Simulation summary

- Al1 In4 Sr2 Zn3 [P-4m2, No. 115]: r²SCAN mean atomic volume 24 Å^3/atom
- Ca1 Co1 F5 [C2/m, No. 12]: r2SCAN+U mean atomic volume 15 Å^3/atom